DFT results

With DFT-PBEsol, we obtain for MnB [I41/amd] (at 10 gigapascals) a net moment of 0.7 μB per atom. In experiments on MnB (Pnma) at ambient pressure, the saturation moment per atom is 0.96 μB (extrapolated to 0 K).
With DFT-HSE06, we obtain for Fe13Ge3 [Pm-3m] a net moment of 2.4 μB per atom.